Calculated properties

Calculations on Ba₂CaPtO₆ (space group Fm-3m) with HSE06 yield a calculated band gap of 0.80 eV. With HSE06, we obtain for Co3Fe4(PO4)6 (space group P-1) a calculated band gap of 2.75 eV. With HSE06, we obtain for BaCaBi₄O₈ (space group R3m) a calculated band gap of 2.10 eV. Calculations on Ca₂Cu₃ (space group Cmce) with r²SCAN yield a calculated band gap of 0.00 eV. Calculations on Ba2HfF8 (space group Pnma) with HSE06 yield a calculated band gap of 9.24 eV. With HSE06, we obtain for ZnMnTeSe (space group R3m) a calculated band gap of 2.63 eV. With HSE06, we obtain for PdCu₃Au₃ (space group R-3) a calculated band gap of 0.00 eV. Calculations on InVF2 (space group R-3m) with HSE06 yield a calculated band gap of 0.00 eV.